Calculated properties

[r²SCAN+rVV10] a shorted capacitor of tetragonal (P4mm) KNbO3 (001) between Au(001) electrodes, 16 cation planes thick, ending in NbO2 below and KO above, fcc Au strained to fit the film, abrupt single-domain model, polarized toward the top interface, reached by spontaneous reversal from the opposite polarity, at the interface that the polarization points toward (remark: not checked against measurements): surface density of contacts between the film's K and the electrode's Au = 31.7 per nm², shortest K(film)–Au(electrode) distance = 3.08 Å, average length of interfacial contacts between K atoms of the film and Au atoms of the electrode = 3.81 Å